Simulation summary

formula & symmetry & case & functional & remark & result \\
\hline
MgSrBaP2 & Cmc21 & - & r2SCAN+rVV10 & - & E_hull 0.0 meV/atom; cohesive energy 3.86 eV per atom; mass density 3.66 g/cc \\
MgSrGe2O6 & C2/c & at 600 K & DFT (r2SCAN) & - & cubic anharmonic force as a percentage of the harmonic force at classical thermal displacements 22; percentage of the inverse lifetime of heat-carrying phonons due to four-phonon collisions 8; percentage contribution of tunneling to thermal conductivity 22 \\
Rb6HgSe4 & P63mc & - & r2SCAN+rVV10 and r2SCAN & signs depend on the cell's orientation & piezoelectric polarisation per unit strain, e15 0.03 C/m²; piezoelectric polarisation per unit strain, e31 0.15 C/m²; piezoelectric polarisation per unit strain, e33 -0.41 C/m² \\
HgHo2O4 & C2/m & - & DFT (r2SCAN) & - & root mean square displacement (RMSD) of Ho along the crystallographic a axis at 298 K 0.070 Å; b-axis RMS displacement of Ho at 298 K 0.061 Å; rms thermal displacement of Ho atoms parallel to c at 298 K 0.070 Å; root mean square displacement (RMSD) of Hg along the crystallographic a axis at 298 K 0.072 Å; b-axis RMS displacement of Hg at 298 K 0.101 Å; rms thermal displacement of Hg atoms parallel to c at 298 K 0.071 Å \\